{"formula": "the reaction Al(N(CH3)2)3Br* → Al(N(CH3)2)2Br* + N(CH3)2* on Al/Sc-terminated Al3Sc(111)", "xc": "r2SCAN+rVV10//rev-vdW-DF2", "remark": "this method puts whole depositions too far uphill", "reaction energy at infinite separation of the adsorbed species [eV]": -0.07}
{"formula": "MoCl₃(ads) → MoCl₂(ads) + Cl(ads) on Si-terminated Mo₃Si(110)", "xc": "rev-vdW-DF2", "remark": "this method puts whole depositions too far uphill", "reaction energy at infinite separation of the adsorbed species [eV]": 0.00}
{"formula": "non-crystalline HfO₂ with 6.7 surface OH groups per square nanometer", "case": "reaction MoO2Cl2 → MoO2Cl* + Cl* at a full inhibitor layer of trimethoxy(propyl)silane (bound by Si(nPr)(OMe)3 + H* → SiC5H13O2* + CH4O; 2.5 per nm²), less one molecule per cell,, 1.19 nm² cell", "xc": "optB88-vdW//r2SCAN+rVV10", "remark": "not checked against measurements; one patch of a glass that a learned potential made", "adsorbed-product state energy with respect to the isolated reactants [eV]": -1.44}
{"formula": "the reaction cyclo[C(C)CHCHC(CC)CHCH]* + O* → cyclo[C(C)CCHC(CC)CHCH]* + OH* on Ru(0001)", "xc": "rev-vdW-DF2", "remark": "not checked against measurements", "reaction energy at infinite separation of the adsorbed species [eV]": 1.12}